Simulation summary

(2×1)-reconstructed Si0.5Ge0.5(100) surface with each dimer atom terminated by one fluorine atom, etch step F2(g) → F (on a further Si) + F (on the site's own Si and its neighbour Ge), with the surface's Si-Ge parted (the first reaction of F2 near the Si-Si back bond of (*Ge)(*GeF)(*Si)SiF), at a site with one Si that starts bonded to F at 1.59, Si at 2.35, Ge at 2.39 and Ge at 2.47 Å, 1.22 nm² cell by r2SCAN+rVV10 (remark: one random arrangement of the alloy; the saddle may be that of another motion) => F-F distance at the transition state (a bond that the reaction breaks) 1.40 Å